1. pyrochlore Hf$_2$La$_2$O$_7$, small electron polaron: r2SCAN (remark: the carrier may be free) polaron stabilization energy 0.65 eV, trap level below the conduction band edge 2.10 eV, lattice distortion energy 1.45 eV, migration barrier 0.35 eV